SrPdNiGa5 (Imm2), (010) surface, 10.7 Å film | BEEF-vdW | E_vac − E_F: 4.06 eV
La3Bi2Te (P-3m1), neutral Bi-on-Te antisite, 24-atom cell, from the pure elements | r2SCAN+SOC (remark: doubtful: it includes the strain energy of another functional's geometry) | formation energy E_f: 1.02 eV
B3AlNAsP2 (Pm) | vdW-DF3-opt2 (remark: doubtful: it includes the strain energy of another functional's geometry) | formation energy referenced to the Amm2 phases of B3AlNP3 and B3AlNAs3: 23.85 meV per atom
MoV10 (No. 12), (100) slab, 5.3 Å film | hybrid DFT (HSE06) | theoretical electronic band gap: 0.00 eV
CrO4ScZn (No. 74), Zn_Cr[0] center, 28-atom cell | PBEsol+SOC (remark: doubtful: the moment doesn't fit the electron count, so bands are partly filled on this k-mesh) | total spin magnetic moment of the cell: 2.475 μ_B | largest on-site spin moment: 2.601 μ_B | max. abs. orbital moment on a single atom: 0.072 μ_B
Ir2RuY4 (No. 166), V_Y[0] center (7-fold site), 28-atom cell, from the pure elements | r2SCAN+SOC (remark: doubtful: it includes the strain energy of another functional's geometry) | formation energy E_f: 4.27 eV
Hg5Te6Zn (No. 156), Cd_Hg center (site 3 of 5), 1 in 15 | vdW-DF2 (remark: doubtful: it includes the strain energy of another functional's geometry) | substitutional energy: -1.03 eV
CTa2 (No. 62) | DFT (r2SCAN) | DOS within ~0.4 eV of E_F: 0.223 states/eV per atom | G_H: 160.2 GPa | Young's modulus E in the Hill approximation: 402.3 GPa | Poisson's ratio ν_H in the Hill approximation: 0.255 | speed of sound (longitudinal, polycrystalline): 5.699 km/s | polycrystalline shear wave velocity: 3.266 km/s
triclinic CuO4W (No. 2), In_W center, 1 in 4 | DFT (PBEsol) (remark: not the ground state; doubtful) | substitutional energy: 6.25 eV
B1 AlN | hybrid DFT (HSE06) | theoretical widest gap in the density of states around E_F: 6.080 eV | theoretical energy separation between the highest filled and lowest empty states: 6.080 eV; vs experiment: AlN (hexagonal): band gap = 6.2 eV (300 K, direct)
Al5Co2 (No. 194), Ag_Co center (12-fold site), 1 in 8 | DFT (LDA) | DOS within ~0.4 eV of E_F: 0.303 states/eV per atom
lithium niobite (LiNbO2), Ga_Nb center, 1 in 8 | BEEF-vdW | substitutional energy: 4.75 eV
HfNb2AlC2 (P63/mmc), neutral Hf vacancy, 48-atom cell, from the pure elements | DFT (r2SCAN) | formation energy E_f: 6.24 eV
Rb4IrO4 (C2/m), (010) surface, 6.5 Å film | hybrid DFT (HSE06) | E_vac − E_VBM: 2.12 eV
CoFe4Pt3 (No. 12) | DFT (LDA) | DOS within ~0.4 eV of E_F: 1.015 states/eV per atom | spin polarization near the Fermi level: -41.52 % | largest on-site spin moment: 2.746 μ_B
S5SeSn3 (No. 157) | rVV10 | CBM effective mass: 0.36 mₑ